Calculated properties

When LiCu2Ge (space group Fm-3m) is calculated with HSE06, the electronic density of states near the Fermi level (within about 0.2 eV) is 0.194 states/eV per atom and the average Fermi velocity is 12.93 10⁵ m/s. We ran M06-HF on rhombohedral Li2TaBiO6 (lithium tantalum bismuth oxide) (space group #146) (+0.5% isotropic strain within the (0001) plane) and found that its computed min. direct gap is 9.596 eV. When tetragonal LiAgGa2S4 (lithium silver gallium sulfide) (space group #121) (+1.2% isotropic strain within the (001) plane) is calculated with HSE06, the volume per atom is 21.0 A^3/atom. When tetragonal CdZnO2 (cadmium zinc oxide) (space group #122) is calculated with PET-OMat-S (machine-learned potential), the volume per atom is 14.5 A^3/atom.